First-principles data

Q: What does r2SCAN give for orthorhombic Sr2IrSi (Amm2)?
A: The ωp is 3.62 eV, the √⟨v_F²⟩ is 5.68 ×10⁵ m/s, the product of resistivity and mean free path is 23.1 ×10⁻¹⁶ Ω m², the lowest free-carrier plasma energy is 1.72 eV, the largest intraband plasma frequency is 5.76 eV and the electrical resistivity times electron mean free path (ρ·λ) for transport along the best axis is 9.90 ×10⁻¹⁶ Ω m².

Q: What does r2SCAN give for Y3PtAl3 (C2/m)?
A: The ωp is 2.59 eV, the √⟨v_F²⟩ is 3.31 ×10⁵ m/s, the product of resistivity and mean free path is 26.3 ×10⁻¹⁶ Ω m², the lowest free-carrier plasma energy is 1.68 eV, the largest intraband plasma frequency is 3.46 eV and the electrical resistivity times electron mean free path (ρ·λ) for transport along the best axis is 15.3 ×10⁻¹⁶ Ω m².

Q: What does r2SCAN give for MgCoZn11 (C2/m)?
A: The ωp is 3.97 eV, the √⟨v_F²⟩ is 4.93 ×10⁵ m/s, the product of resistivity and mean free path is 17.0 ×10⁻¹⁶ Ω m², the lowest free-carrier plasma energy is 3.38 eV, the largest intraband plasma frequency is 4.26 eV and the electrical resistivity times electron mean free path (ρ·λ) for transport along the best axis is 15.1 ×10⁻¹⁶ Ω m².

Task: estimate the r2SCAN result for CaCo6Sb4 (P-6m2).
Answer: ωp 3.18 eV, √⟨v_F²⟩ 4.21 ×10⁵ m/s, product of resistivity and mean free path 23.7 ×10⁻¹⁶ Ω m², lowest free-carrier plasma energy 2.78 eV, largest intraband plasma frequency 3.86 eV and electrical resistivity times electron mean free path (ρ·λ) for transport along the best axis 14.9 ×10⁻¹⁶ Ω m²